Crystal & Case & Functional & Remark & Piezoelectric constant d33,f of a clamped film (along its normal) [pm/V] \\
\hline
polar orthorhombic (Pca21) Hf0.5Zr0.5O2 with Ba on 3.12% of the cation sites and compensating vacancies on 1.56% of the O sites & (111)-oriented film, ε = 0% (biaxial), one Zr16Hf15BaO63 special quasirandom structure, monodomain, x1 along the long cell axis, x3 along P referenced to fluorite & r²SCAN+rVV10 & not checked against measurements & -2.66 \\